DFT results

According to r²SCAN, tetragonal MoRh2Cu [I4/mmm] has a states at the Fermi level of 0.51 per eV per atom.

According to r2SCAN+rVV10, orthorhombic Ba2GaSb2 [Ibam] has an absorption of a small sphere in water (400 to 700 nm) of 11 μm²/μm³ and an absorption of a small sphere in water (700 to 1350 nm) of 5.5 μm²/μm³.

At the r2SCAN+rVV10 level, monoclinic C10H9Br4N3Pt [P2_1/m] shows a mean electron mass of 0.49 m_e.

According to r²SCAN, Ta2Ni3Si [P63/mmc] has an energy of formation of -0.51 eV/atom.

According to r2SCAN+rVV10, cubic Cs2PaBr6 [Fm-3m] has a volume of 37.4 Å³/atom.

According to r²SCAN, monoclinic Ca2ScPaN4 [P2/m] has a volume of 14.3 Å³/atom.

According to r²SCAN, Sr5Nb5O17 [Pnnm] has a permittivity at 633 nm (ε1) of 3.7 and a permittivity at 633 nm (ε2) of 0.07.

According to r²SCAN, monoclinic SrIrIn3 [P2_1/m] has a unscreened plasma energy of free electrons of 3.93 eV, a least unscreened plasma energy over polarisations of 3.04 eV, a lowest plasmon of 11.74 eV, a plasmonic quality −ε1/ε2 at 633 nm of 0.28, a sunlight absorbed by an opaque piece of 39 % and a daylight through a 10 nm film of 32 %.